Computed values

Formula	Symmetry	System	Method	Remark	Result
trigonal HfS4Zr	P-3m1	antimony dopant on a zirconium site (Sb_Zr), on 1 of 4 sublattice sites	r²SCAN+rVV10	doubtful: the moment doesn't fit the electron count, so bands are partly filled on this k-mesh	total spin magnetic moment of the cell 0.556 μB; max. atomic spin moment ms 0.091 μB
orthorhombic NbO8TaTi2	C222	-	GGA-PBEsol	doubtful: it includes the strain energy of another functional's geometry	heat of formation -3.0 eV atom⁻¹